orthorhombic YRh (space group Cmcm, orthorhombic) by r²SCAN -> interband ε2 (0.5 eV) 51, interband ε2 (0.75 eV) 48, interband ε2 (1 eV) 45, interband ε2 (1.25 eV) 37, interband ε2 (1.5 eV) 32, interband ε2 (2 eV) 25
fluorite-type CuAl2 by r²SCAN -> interband ε2 (3 eV) 35, interband ε2 (5 eV) 4.6
tetragonal KRuRhAs2 (space group I-4m2, tetragonal) by r²SCAN -> interband ε2 (0.5 eV) 5.4, interband ε2 (0.75 eV) 1.6, interband ε2 (1 eV) 3.7, interband ε2 (1.25 eV) 7.2, interband ε2 (1.5 eV) 12, interband ε2 (2 eV) 13
tetragonal La2CuZn3Ge4 (space group P-4m2, tetragonal) by r²SCAN -> interband ε2 (0.5 eV) 27, interband ε2 (0.75 eV) 32, interband ε2 (1 eV) 28, interband ε2 (1.25 eV) 30, interband ε2 (1.5 eV) 29, interband ε2 (2 eV) 25
orthorhombic PdPtGa (space group Pnma, orthorhombic) by r²SCAN -> interband ε2 (0.5 eV) 57, interband ε2 (0.75 eV) 46, interband ε2 (1 eV) 31, interband ε2 (1.25 eV) 27, interband ε2 (1.5 eV) 33, interband ε2 (2 eV) 20
monoclinic Ba4AgAuI2 (space group P2/m, monoclinic) by r2SCAN+rVV10 -> interband ε2 (0.5 eV) 48, interband ε2 (0.75 eV) 27, interband ε2 (1 eV) 12, interband ε2 (1.25 eV) 3.5, interband ε2 (1.5 eV) 3.9, interband ε2 (2 eV) 4.2
orthorhombic LaYPtAu (space group Amm2, orthorhombic) by r²SCAN -> interband ε2 (3 eV) 10, interband ε2 (5 eV) 7.1
cubic WMo2Cr (space group F-43m, cubic) by r²SCAN -> interband ε2 (0.5 eV) 80, interband ε2 (0.75 eV) 47, interband ε2 (1 eV) 76, interband ε2 (1.25 eV) 47, interband ε2 (1.5 eV) 36, interband ε2 (2 eV) 30
YCo6Sn6 (space group P6/mmm) by r²SCAN -> interband ε2 (3 eV) 17, interband ε2 (5 eV) 12
tetragonal La2ScPt3Ge4 (space group P-4m2, tetragonal) by r²SCAN -> interband ε2 (0.5 eV) 61, interband ε2 (0.75 eV) 29, interband ε2 (1 eV) 20, interband ε2 (1.25 eV) 19, interband ε2 (1.5 eV) 18, interband ε2 (2 eV) 15
tetragonal Sc2Cu2Bi (space group P4/mbm, tetragonal) by r²SCAN -> interband ε2 (0.5 eV) 23, interband ε2 (0.75 eV) 33, interband ε2 (1 eV) 44, interband ε2 (1.25 eV) 35, interband ε2 (1.5 eV) 23, interband ε2 (2 eV) 23
orthorhombic Nb2AuN (space group Cmcm, orthorhombic) by r²SCAN -> interband ε2 (0.5 eV) 72, interband ε2 (0.75 eV) 53, interband ε2 (1 eV) 32, interband ε2 (1.25 eV) 31, interband ε2 (1.5 eV) 34, interband ε2 (2 eV) 28